- bare (0001) face of ruthenium, reaction Ru(tmm)(CO)3 → C7H5O3Ru* + H* (by C-H scission; Ru(tmm)(CO)3 = tricarbonyl(trimethylenemethane)ruthenium) at a full inhibitor layer of CF3COOH (bound by CF3COOH → C2O2F3* + ½ H2; 6.3 per nm²), less one molecule per cell,, A = 1.57 nm² per cell: r2SCAN+rVV10 (remark: the inhibitors move aside, over an unknown barrier) Bader charge of the reacting Ru atom at the transition state 0.12 e, Bader charge of the reacting C atom at the transition state -0.33 e, Bader charge of the reacting H atom at the transition state -0.02 e